When an O atom (bonded to 1 In, 1 Ga and 2 Zn; 3.98 Å from the defect) at interstitial H (charge -1; as a hydroxyl; nearest metals Ga at 2.6 Å, Zn at 2.6 Å, Ga at 2.7 Å, Zn at 2.7 Å and In at 3.0 Å) in a-InGaZnO<sub>4</sub> model prepared by cooling at 270 K/ps is calculated with HSE06 on r2SCAN geometries (remark: such values missed their lab check; a learned potential made the glass; it may ionize in a larger cell; metals trap two of the electrons, and in HSE06 such forms are almost never as stable as charge +1; includes a lasting rearrangement of the glass), the ¹⁷O C_Q is -3.16 MHz.